Computed values

formula & space group & case & experiment & theory & remark & result \\
\hline
Zn2PtY3 & P-3m1 & - & - & PET-OMat-S (machine-learned potential) & - & G_VRH 29.24 GPa; VRH-averaged elastic modulus E 77.62 GPa; elastic stiffness c11 119.0 GPa; elastic stiffness c12 61.08 GPa; elastic stiffness c13 47.18 GPa; elastic stiffness c33 125.1 GPa \\
Ga6Se5S & P3m1 & +2.4% uniaxial strain along [1-100], other dimensions held & - & HSE06+D3(BJ) & - & theoretical bandgap energy 1.59 eV \\
Rh3CoSi8 & Pm-3m & - & - & r²SCAN+rVV10 & doubtful: it includes the strain energy of another functional's geometry & E_form -0.48 eV/atom \\
ordered InP0.2Sb0.8 & R3m & -3% (0001) biaxial strain & - & r2SCAN meta-GGA & - & a-axis length 4.411 Å; c lattice constant 56.74 Å; density ρ 5.691 g/cm^3; average nearest-neighbor distance 2.714 Å; shortest In nearest-neighbour distance 2.558 Å; longest center-to-vertex distance in the In coordination polyhedron 2.840 Å \\
ordered Zr2Sn0.5Ge0.5 & Imma & - & - & r2SCAN meta-GGA & - & volume per atom 21.6 A^3/atom \\
KCsPH & P3m1 & - & - & RPA@r²SCAN & - & E_form -0.38 eV/atom \\
MgAl2SiO6 & R-3 & - & - & GGA-PBEsol & - & lowest zone-center optical phonon frequency (negative if imaginary) 240.8 1/cm; average ε∞ 3.215; n∞ (orientational average) 1.793; extraordinary minus ordinary refractive index 0.000 \\
ordered Si0.5Ge0.5 & R-3m & +2% (11-20) biaxial strain & - & GGA-PBEsol & - & volume per atom 22.0 A^3/atom \\
Fe2SrC2 & I4/mmm & - & - & HISS & - & lowest zone-center optical phonon frequency (negative if imaginary) -278.2 1/cm \\
t-Se & - & -3% (10-10) biaxial strain & unstrained Se (P3121): thermal conductivity 2.04 W/(m K) (300 K); unstrained Se (gray (trigonal), P3121): thermal conductivity 1.31 W/(m K) (in the basal plane, 298 K); unstrained Se (gray, P3121): thermal conductivity 4.52 W/(m K) (along c, 300 K) & rev-vdW-DF2 & - & lowest zone-center optical phonon frequency (negative if imaginary) 126.9 1/cm; lattice thermal conductivity at 300 K, averaged over x, y and z 2.598 W/m·K; phonon thermal conductivity κph in the plane normal to c at 300 K 1.783 W/m·K; κL,c(300 K) 4.227 W/m·K; average lattice thermal conductivity of the isotopically pure crystal at 300 K 2.643 W/m·K \\
ordered AgBr0.5I1.25Cl0.25 & Cm & - & - & rVV10 & - & incompressibility 22 GPa \\
ScTi2RuN & I4/mcm & - & - & PBEsol+DMFT & - & long-time d-shell moment in the paramagnet (maximum over sites) 0.155 μ_B; largest unscreened (instantaneous) d-shell local moment 1.555 μ_B; quasiparticle mass renormalization 1.174 \\
Lu2YK3Te6 & C2/m & - & - & GGA-PBEsol & - & theoretical bandgap energy 1.14 eV \\
YB2C2 & P4/mbm & - & - & optB88-vdW & - & density of states N(E) averaged over approximately EF ± 0.2 eV 0.182 states/eV per atom \\
Ga2NAs & P-4m2 & - & - & r2SCAN meta-GGA & without LO-TO splitting & highest-frequency Γ mode without LO–TO splitting 519 1/cm \\
ZnCu2SiSSe3 & Cm & -0.8% (001) biaxial strain & - & PBE0 & - & volume per atom 20.5 A^3/atom \\